First-principles data

Within r²SCAN, RbAg2PSeS3 in Cm is found to have an E_form of -0.56 eV per atom.
Within r2SCAN+rVV10, tetragonal AgXeF9 in I4/m is found to have an E_form of -0.94 eV per atom.
triclinic PON3F2 in P-1 was studied in r2SCAN+rVV10, where its E_form equals -1.16 eV per atom.
AgHfGe2O7 in C2 was studied in r²SCAN, where its E_form equals -2.00 eV per atom.